We ran hybrid DFT (HSE06) on Zn₄Sr₂Ba in Immm, no. 71 and found that its N(E) within ~0.2 eV of E_F is 0.782 states/eV per atom.

We ran PET-OMat-S (machine-learned potential) on MnRb₂CsO₄ in I-42m, no. 121 and found that its frequency of the lowest Γ-point optical mode (negative values denote imaginary frequencies) is -42.76 1/cm.